First-principles data

DFT (r2SCAN) run on Ga₃AlAg₄S₈ (C2) finished: mean electron mass = 0.20 electron masses